Simulation summary

## non-crystalline HfO2 with 6.7 surface OH groups per square nanometer, reaction O-H* + HfCpCl3 → O-HfCl3* + CpH (HfCpCl3 = trichloro(cyclopentadienyl)hafnium) at a full inhibitor layer of aniline (bound by aniline + OH* → C6H6N* + H2O; 4.2 per nm²), 10 Pa gas pressure, 1.19 nm² cell
transition-state theory on rev-vdW-DF2//r2SCAN+rVV10 results
remark: not checked against measurements; a surface atom is drawn up, over an unknown barrier; from a constrained structure, not a true saddle; one patch of a glass that a learned potential made; the final products' energy is unknown; the inhibitors move aside, over an unknown barrier; with estimated vibrations
log10 of the site-normalized net reaction rate in s⁻¹ at 150 °C, with competing channels neglected: -38.6
log10 of the site-normalized net reaction rate in s⁻¹ at 250 °C, with competing channels neglected: -31.6
log10 of the site-normalized net reaction rate in s⁻¹ at 350 °C, with competing channels neglected: -26.9